Crystal, Symmetry, Case, Method, Transition level ε(+/0) measured from the VBM [eV], Transition level ε(+/0) measured down from the CBM [eV]
Bi₆Ti₃TeO₁₈, P1, "point defect V_Bi, site 1a at 0.28 0.48 0.61", HSE06, 0.94, 2.80